Computed values

[r²SCAN+rVV10] FrH2Cl (space group Pmmn): mh* (∥ b) = 1.4 m_e, hole eff. mass (a direction) = 1.4 m_e, effective hole mass along the crystallographic c axis = 15 m_e
[r²SCAN+U] NaAl2WO6 (space group C2/c): effective mass of holes in the [10−1] direction = 11 m_e, mh* (∥ b) = 26 m_e
[r²SCAN+rVV10] C17H15BrO3S (space group P-1): hole mass 3° off [1−10] = 5.3 m_e, hole mass 16° off [110] = 13 m_e
[r²SCAN] SrTcO4F (space group C2/m): effective hole mass along the crystallographic c axis = 38 m_e